Calculated properties

r²SCAN predicts that Ir7Sc [Fm-3m, cubic] has a ΔH_f of -0.39 eV per atom.